pristine TiN(100), reaction MoOF4 → MoOF3* + F* at a full inhibitor layer of aniline (bound by aniline → C6H6N* + ½ H2; 4.5 per nm²), 1.78 nm² supercell, gas pressure 10 Pa
functional: transition-state theory on rev-vdW-DF2//r²SCAN+rVV10
remark: not checked against measurements; from a constrained structure, not a true saddle; other bonds change too; the inhibitors move aside, over an unknown barrier; the top may be a constrained point on the way into the layer; with estimated vibrations
log10 of the backward rate constant (s⁻¹) at 400 °C: -11.6

bare W(110) surface, reaction Mo(CO)6 → Mo(CO)5* + CO* at a full inhibitor layer of 2,2,6,6-tetramethyl-3,5-heptanedione (enol) (bound by Hthd → C11H19O2* + ½ H2; 1.3 per nm²), 1.48 nm² supercell, gas pressure 10 Pa
functional: transition-state theory on rev-vdW-DF2//r²SCAN+rVV10
remark: not checked against measurements; from a constrained structure, not a true saddle; the rate leaves out the wait in a deeper state, so may be far too fast; the top may be a constrained point on the way into the layer; with estimated vibrations
log10 of the backward rate constant (s⁻¹) at 250 °C: -26.0
log10 of the reactive sticking coefficient at 250 °C: -15.2

amorphous Al$_2$O$_3$ surface with an OH density of 7.2 nm⁻², reaction O-H* + Si(nPr)Cl3 → O-Si(nPr)Cl2* + HCl (Si(nPr)Cl3 = trichloro(propyl)silane), 1.11 nm² supercell, gas pressure 10 Pa
functional: transition-state theory on r²SCAN+rVV10
remark: this method missed its lab check on sticking probabilities; one patch of a glass that a learned potential made; other bonds change too; the slab has a lower form
log10 of the backward rate constant (s⁻¹) at 250 °C: 4.3
log10 of the reactive sticking coefficient at 250 °C: -0.1

amorphous SiO2 with 4.1 OH per nm², carrying the product of O-H* + MoCp2H2 → O-MoH(C5H5)2* + H2, reaction MoH(C5H5)2* + H2 → MoH2(C5H5)2* + H* (with that H on an atom that held the fragment), 1.45 nm² supercell, gas pressure 10 Pa
functional: transition-state theory on HSE06-D3(BJ)//r²SCAN+rVV10
remark: not checked against measurements; a product has no bond to the surface, and might desorb; an approximate top, which may be no true saddle; one patch of a glass that a learned potential made; other bonds change too; the precursor's own reaction is doubtful; the slab has a lower form
log10 of the backward rate constant (s⁻¹) at 250 °C: -0.2

H/Si(100)-(2×1) at one H per dimer atom, reaction Si-H* + Mo(PhEt)2 → Si-Mo(PhEt)(PhEt·H)* (Mo(PhEt)2 = bis(ethylbenzene)molybdenum), 1.18 nm² supercell, gas pressure 10 Pa
functional: transition-state theory on r²SCAN+rVV10
remark: this method missed its lab check on sticking probabilities; a lower path may exist; crowded by its periodic images; the saddle may be that of another motion
log10 of the backward rate constant (s⁻¹) at 250 °C: 8.1

bare Co(0001) surface, reaction Hf(NMe2)4 → C8H23HfN4* + H* (by C-H scission; Hf(NMe2)4 = tetrakis(dimethylamido)hafnium) at a full inhibitor layer of acetic acid (bound by AcOH → C2H3O2* + ½ H2; 6.8 per nm²), less one molecule per cell,, 1.47 nm² supercell, gas pressure 10 Pa
functional: transition-state theory on r²SCAN+rVV10
remark: not checked against measurements; a product has no bond to the surface, and might desorb; an unconfirmed saddle; with estimated vibrations
log10 of the backward rate constant (s⁻¹) at 250 °C: 9.0

amorphous Ta$_2$O$_5$ surface with an OH density of 4.7 nm⁻², reaction O-H* + Ru(PhEt)(Et-chd) → O-Ru(PhEt)(Et-chd·H)* (Ru(PhEt)(Et-chd) = (1-ethyl-1,4-cyclohexadiene)(ethylbenzene)ruthenium), 1.27 nm² supercell, gas pressure 10 Pa
functional: transition-state theory on r²SCAN+rVV10
remark: this method missed its lab check on sticking probabilities; a lower path may exist; a structure isn't fully relaxed; one patch of a glass that a learned potential made; the path runs on past a lower product; the slab has a lower form; with estimated vibrations
log10 of the backward rate constant (s⁻¹) at 250 °C: 11.5

bare Ru(0001), reaction C2H5O* + H2 → EtOH + H* at a full inhibitor layer of ethanol (bound by EtOH → C2H5O* + ½ H2; 5.7 per nm²), 1.57 nm² cell, gas at 10 Pa
functional: transition-state theory on r²SCAN+rVV10
remark: this method missed its lab check on layers' densities and losses; a barrierless path may exist; a higher saddle may lie on the way
log10 of the backward rate constant (s⁻¹) at 250 °C: 6.7
log10 of the reactive sticking coefficient at 250 °C: -2.0